orthorhombic CsLiO [Pnma, orthorhombic]; HSE06+D3; net magnetic moment: 0.0 μB per atom
orthorhombic CaBi2 [Cmcm, orthorhombic]; PBE; net magnetic moment: 0.0 μB per atom
orthorhombic KNb2S4 [Pmm2, orthorhombic]; r2SCAN; net magnetic moment: 0.0 μB per atom
monoclinic Rb2BaHgF6 [P2_1, monoclinic]; r2SCAN; net magnetic moment: 0.0 μB per atom
monoclinic Li2SnTeO6 [C2, monoclinic]; r2SCAN; net magnetic moment: 0.0 μB per atom
rhombohedral Ga2Al3Ge3Te4 [R-3m, rhombohedral]; r²SCAN+rVV10; net magnetic moment: 0.0 μB per atom
hexagonal lanthanum dialuminide (LaAl2) [P6/mmm, hexagonal]; r2SCAN; net magnetic moment: 0.0 μB per atom
hexagonal CsAu4Sn5 [P-6m2, hexagonal]; PBE; net magnetic moment: 0.0 μB per atom